We ran r²SCAN on triclinic Y₅In₃O₁₂ (P1, No. 1) and found that its energy of mixing ΔE_mix (reference states: In₂O₃ and Y₂O₃, both in space group Pbcn) is 2.379 meV/atom.